LuScH2Br4 [P-3m1, trigonal], m/n superlattice, m = 2, n = 2 by r2SCAN+D3(BJ) (remark: doubtful) -> electron effective mass m* 5.36 mₑ